Computed values

Mg4 Pb4 S7 Se1 (Cm) (under biaxial strain of +1% in the (100) plane) was studied in PBEsol, where its m$_{h}$* (harmonic average over directions) equals 0.394 m₀, its E$_{strain}$ equals 0.655 meV/atom and its mean in-plane stress (negative in compression) equals 0.418 GPa.